Computed values

a-InGaZnO<sub>4</sub> (low density, 5.24 g/cc), Ga atom (bonded to 4 O; to 5 O without the defect; 2.27 Å from the defect) at an O vacancy holding one H (charge -1; as H on metal; the missing O was bonded to 1 In, 2 Ga and 1 Zn; nearest metals Zn at 1.6 Å, In at 2.0 Å, Ga at 2.3 Å, In at 3.2 Å and Ga at 3.4 Å) by r²SCAN (remark: such values missed their lab check; a learned potential made the glass; it may ionize in a larger cell; metals trap two of the electrons, and in HSE06 such forms are almost never as stable as charge +1; the sign means little, as η is near 1) => ⁷¹Ga quadrupole coupling constant (C_Q) 11.9 MHz, electric field gradient asymmetry parameter 1
Ga<sub>2</sub>O<sub>3</sub> in the amorphous state, Ga atom (bonded to 4 O; 3.51 Å from the defect) at interstitial H (charge +1; as a hydroxyl; nearest metals Ga at 2.4 Å, Ga at 2.5 Å, Ga at 2.8 Å, Ga at 3.3 Å and Ga at 3.3 Å) by r²SCAN (remark: such values missed their lab check; a learned potential made the glass; includes a lasting rearrangement of the glass) => ⁷¹Ga quadrupole coupling constant (C_Q) -18.6 MHz, electric field gradient asymmetry parameter 0.50
amorphous In-Ga-Zn oxide (In:Ga:Zn = 4:2:3), Ga atom (bonded to 5 O at 1.88 to 2.04 Å), defect-free, quenched sample 4 by r²SCAN (remark: such values missed their lab check; a learned potential made the glass) => ⁷¹Ga quadrupole coupling constant (C_Q) 9.6 MHz, electric field gradient asymmetry parameter 0.42
amorphous mixed oxide of indium, gallium and zinc in the atomic proportions 1:3:6, Ga atom (bonded to 4 O; 3.25 Å from the defect) at an O vacancy holding one H (charge -1; as H on metal; the missing O was bonded to 1 In, 1 Ga and 1 Zn; nearest metals Ga at 2.1 Å, Zn at 2.3 Å, Zn at 3.1 Å, In at 3.4 Å and Zn at 3.5 Å) by r²SCAN (remark: such values missed their lab check; a learned potential made the glass; it may ionize in a larger cell; metals trap two of the electrons, and in HSE06 such forms are almost never as stable as charge +1) => ⁷¹Ga quadrupole coupling constant (C_Q) -11.4 MHz, electric field gradient asymmetry parameter 0.80
amorphous In-Ga-Zn oxide (In:Ga:Zn = 2:2:1), Ga atom (bonded to 5 O; 3.04 Å from the defect) at interstitial H (charge +1; as a hydroxyl; nearest metals Zn at 2.3 Å, Zn at 2.5 Å, In at 2.7 Å, Ga at 2.9 Å and Ga at 3.0 Å) by r²SCAN (remark: such values missed their lab check; a learned potential made the glass; includes a lasting rearrangement of the glass) => ⁷¹Ga quadrupole coupling constant (C_Q) -10.3 MHz, electric field gradient asymmetry parameter 0.46
amorphous In-Ga oxide (In:Ga = 1:1), Ga atom (bonded to 4 O; 3.84 Å from the defect) at interstitial H (charge -1; as H on metal; nearest metals In at 1.9 Å, In at 2.3 Å, In at 2.7 Å, In at 3.2 Å and Ga at 3.4 Å) by LAK on r²SCAN geometries (remark: such values missed their lab check; a learned potential made the glass; usually not the lowest form at this charge) => ⁷¹Ga quadrupole coupling constant (C_Q) 15.5 MHz
amorphous mixed oxide of indium, gallium and zinc in the atomic proportions 1:1:4, Ga atom (bonded to 4 O at 1.81 to 1.84 Å), non-defective cell, melt-quench realization 2 by r²SCAN (remark: such values missed their lab check; a learned potential made the glass) => ⁷¹Ga quadrupole coupling constant (C_Q) -11.4 MHz, electric field gradient asymmetry parameter 0.36
amorphous mixed oxide of indium, gallium and zinc in the atomic proportions 5:1:6, Ga atom (neighbours O at 1.77, 1.82 and 1.83 Å; H at 1.67 Å; nearest metal Zn at 2.86 Å; 1.67 Å from the defect) at an O vacancy holding one H (charge -1; as H on metal; the missing O was bonded to 1 In, 1 Ga and 2 Zn; nearest metals Zn at 1.9 Å, Ga at 1.9 Å, In at 2.2 Å, Zn at 2.3 Å and Zn at 3.4 Å) by HSE06 on r²SCAN geometries (remark: such values missed their lab check; a learned potential made the glass; it may ionize in a larger cell; metals trap two of the electrons, and in HSE06 such forms are almost never as stable as charge +1) => ⁷¹Ga quadrupole coupling constant (C_Q) 27.4 MHz, electric field gradient asymmetry parameter 0.43
amorphous mixed oxide of indium, gallium and zinc in the atomic proportions 1:3:2, Ga atom (bonded to 4 O; 3.33 Å from the defect) at interstitial H (charge +1; as a hydroxyl; nearest metals Ga at 2.3 Å, Zn at 2.4 Å, Zn at 2.7 Å, Zn at 2.7 Å and Ga at 3.2 Å) by HSE06 on r²SCAN geometries (remark: such values missed their lab check; a learned potential made the glass; the sign means little, as η is near 1) => ⁷¹Ga quadrupole coupling constant (C_Q) -17.0 MHz
a-Ga-Zn-O (cation ratio Ga:Zn = 1:2), Ga atom (bonded to 4 O; 3.64 Å from the defect) at interstitial H (charge -1; as a hydroxyl; nearest metals Ga at 2.3 Å, Zn at 2.3 Å, Zn at 2.4 Å, Zn at 2.6 Å and Zn at 2.7 Å) by LAK on r²SCAN geometries (remark: such values missed their lab check; a learned potential made the glass; metals trap two of the electrons, and in HSE06 such forms are almost never as stable as charge +1; includes a lasting rearrangement of the glass) => ⁷¹Ga quadrupole coupling constant (C_Q) -13.5 MHz
amorphous mixed oxide of indium, gallium and zinc in the atomic proportions 2:1:2, Ga atom (bonded to 5 O at 1.91 to 1.99 Å), non-defective cell, melt-quench realization 1 by LAK on r²SCAN geometries (remark: such values missed their lab check; a learned potential made the glass) => ⁷¹Ga quadrupole coupling constant (C_Q) 10.2 MHz
amorphous mixed oxide of indium, gallium and zinc in the atomic proportions 1:1:2, Ga atom (bonded to 4 O at 1.80 to 1.86 Å), non-defective cell, melt-quench realization 5 by r²SCAN (remark: such values missed their lab check; a learned potential made the glass) => ⁷¹Ga quadrupole coupling constant (C_Q) -13.1 MHz, electric field gradient asymmetry parameter 0.82
amorphous In-Ga oxide (In:Ga = 1:2), Ga atom (neighbours O at 1.89, 1.93, 1.94, 1.97 and 2.22 Å; nearest metal In at 2.99 Å; 2.28 Å from the defect) at interstitial H (charge +1; as a hydroxyl; nearest metals Ga at 2.3 Å, In at 2.5 Å, In at 2.5 Å, Ga at 2.7 Å and Ga at 2.9 Å) by LAK on r²SCAN geometries (remark: such values missed their lab check; a learned potential made the glass) => ⁷¹Ga quadrupole coupling constant (C_Q) 29.0 MHz, electric field gradient asymmetry parameter 0.53
a-In-Ga-O (cation ratio In:Ga = 2:1), Ga atom (bonded to 5 O; 3.88 Å from the defect) at an O vacancy holding two H (charge 0; as two H on metals; the missing O was bonded to 4 In; nearest metals In at 2.1 Å, In at 2.2 Å, In at 2.6 Å, In at 2.6 Å and In at 3.5 Å) by HSE06 on r²SCAN geometries (remark: such values missed their lab check; a learned potential made the glass) => ⁷¹Ga quadrupole coupling constant (C_Q) 6.6 MHz
amorphous mixed oxide of indium, gallium and zinc in the atomic proportions 3:1:2, Ga atom (bonded to 4 O; 3.05 Å from the defect) at interstitial H (charge -1; as H on metal; nearest metals In at 1.7 Å, Ga at 1.9 Å, Zn at 2.9 Å, Ga at 3.0 Å and Ga at 3.2 Å) by HSE06 on r²SCAN geometries (remark: such values missed their lab check; a learned potential made the glass; usually not the lowest form at this charge) => ⁷¹Ga quadrupole coupling constant (C_Q) 13.7 MHz
a-Ga-Zn-O (cation ratio Ga:Zn = 5:1), Ga atom (bonded to 4 O at 1.82 to 1.93 Å), non-defective cell, melt-quench realization 1 by r²SCAN (remark: such values missed their lab check; a learned potential made the glass) => ⁷¹Ga quadrupole coupling constant (C_Q) 26.4 MHz, electric field gradient asymmetry parameter 0.59
amorphous In-Ga-Zn oxide (In:Ga:Zn = 3:2:1), Ga atom (bonded to 4 O at 1.82 to 1.88 Å), defect-free, quenched sample 1 by HSE06 on r²SCAN geometries (remark: such values missed their lab check; a learned potential made the glass) => ⁷¹Ga quadrupole coupling constant (C_Q) -19.8 MHz
amorphous mixed oxide of indium, gallium and zinc in the atomic proportions 3:1:1, Ga atom (bonded to 5 O at 1.86 to 2.13 Å), non-defective cell, melt-quench realization 1 by r²SCAN (remark: such values missed their lab check; a learned potential made the glass) => ⁷¹Ga quadrupole coupling constant (C_Q) 11.7 MHz, electric field gradient asymmetry parameter 0.75
amorphous mixed oxide of indium, gallium and zinc in the atomic proportions 2:1:1, Ga atom (bonded to 4 O at 1.82 to 1.88 Å), non-defective cell, melt-quench realization 3 by r²SCAN with semicore states (remark: such values missed their lab check; a learned potential made the glass) => ⁷¹Ga quadrupole coupling constant (C_Q) 19.4 MHz